Computed values

Calculations on Pd substituting for Zn in wurtzite OZn (q = +1, 3 unpaired spins) with GGA-PBEsol yield a palladium–oxygen distance for the 4 closest oxygen neighbors of 2.06 angstrom and a Pd–O bond-stretching force constant (4 nearest O neighbours) of 6.8 eV/Å².